| formula | space group | theory | result | measured |
|---|---|---|---|---|
| NpInSr₂S₆ | P2₁/c, No. 14 | r2SCAN+rVV10 | occupation n_5s per In atom 0.9; VBM-referenced center of mass of the occupied In 5s partial DOS -6.62 eV; occupation n_5p per In atom 1.6; occupation n_6d per Np atom 2.7; occupation n_5f per Np atom 3.9; VBM-referenced center of mass of the occupied Np 5f partial DOS -1.13 eV | - |
| U₃BaK₄O₁₂ | Im3̄m, No. 229 | r2SCAN | occupation n_5f per U atom 2.5; VBM-referenced center of mass of the occupied U 5f partial DOS -1.83 eV; occupation n_2p per O atom 4.7; VBM-referenced center of mass of the occupied O 2p partial DOS -2.04 eV | - |
| Pt₆Mg₈Sc | R3̄, No. 148 | r2SCAN | scandium 3d density of states at the Fermi energy per eV per scandium atom 0.55; platinum 5d density of states at the Fermi energy per eV per platinum atom 0.15 | - |
| C₁₂H₁₂N₆O₂ | P2₁/c, No. 14 | r2SCAN+rVV10 | m*_DOS (electrons) 3.1 m_e; NC (300 K) 1.4e+20 cm^-3; splitting between the lowest and second-lowest conduction bands 0.00 eV; effective hole mass 8.5 m_e; mdh* 10 m_e; effective valence band density of states (300 K) 8.1e+20 cm^-3 | - |
| YCe₂Na₃S₆ | C2/m, No. 12 | r2SCAN | me* (⊥ ab) 2.0 m_e; electron effective mass along the b axis 3.2 m_e; electron m* (∥ a) 3.2 m_e | - |
| Ir₂S₃ | R3̄c, No. 167 | r2SCAN | energy above hull (E_hull) 0.0 meV per atom; cohesive energy 5.13 eV/atom; mass density 9.74 g/cc; formation enthalpy with spin-orbit coupling -0.503 eV/atom | Ir2S3 (Pbcn): cohesive energy = 5.06 eV per atom, formation enthalpy = -234 kJ/mol, or -0.485 eV/atom; Ir2S3 (orthorhombic, Pbcn): density = 10.2 g/cm³ (298 K) |
| Mn₂WB₄ | Immm, No. 71 | r2SCAN | optical reflectivity R at 450 nm 52 %; optical reflectivity R at 550 nm 54 %; optical reflectivity R at 633 nm 54 %; optical reflectivity R at 650 nm 54 % | - |
| Nb₂TaTi₈ | C2/m, No. 12 | r2SCAN | (ρλ)_max (worst transport axis) 16.3 ×10⁻¹⁶ Ω m²; spin polarization of the current 3 % | - |
| LaIrF6 | P-31c | r2SCAN | m*_DOS (electrons) 22 m_e; NC (300 K) 2.7e+21 cm^-3; splitting between the lowest and second-lowest conduction bands 0.00 eV; effective hole mass 24 m_e; mdh* 39 m_e; effective valence band density of states (300 K) 6.1e+21 cm^-3 | - |
| Sc₃La | P6̄m2, No. 187 | r2SCAN | L* value 83; CIE 1976 a* coordinate 1; b* value 1; CIELAB chroma C* 1 | - |
| UPbF₇ | P1̄, No. 2 | r2SCAN+rVV10 | magnetisation μ0M 0.090 T | - |
| NiAg₂CaF₆ | Pmmn, No. 59 | r2SCAN+U | ⟨V_Bader⟩(Ag) 21.0 Å^3; ⟨V_Bader⟩(Ca) 11.6 Å^3; ⟨V_Bader⟩(Ni) 8.4 Å^3; ⟨V_Bader⟩(F) 14.0 Å^3 | - |
| BaYb2CuO5 | Pnma | r2SCAN+U | occupation n_5p per Ba atom 5.9; VBM-referenced center of mass of the occupied Ba 5p partial DOS -11.19 eV; occupation n_5d per Yb atom 1.3; VBM-referenced center of mass of the occupied Yb 5d partial DOS -3.13 eV; occupation n_4f per Yb atom 13.1; VBM-referenced center of mass of the occupied Yb 4f partial DOS -1.48 eV | - |
| TaSeO₅ | P1, No. 1 | r2SCAN | shear modulus μ 20.6 GPa; E-modulus 52.3 GPa; Poisson's ratio ν 0.27; mass density 5.21 g/cc; bulk modulus B 31.5 GPa; universal anisotropic index 11 | - |
| Pd₄BaAs₃ | P4/mmm, No. 123 | r2SCAN | real part of the dielectric function at 633 nm -9.3; imaginary permittivity ε″ at 633 nm 13 | - |
| T2-phase Ta₅GeB₂ | - | r2SCAN | Fermi-level density of states g(EF) in the presence of SOC 0.32 per eV per atom | - |